Simulation summary

Cs2AgAu (Fm-3m)
functional: DFT-HSE06
theoretical band gap: 0.1 eV

BiRbCs2F6 (R3)
functional: DFT-PBEsol
formation energy: -2.6 eV/atom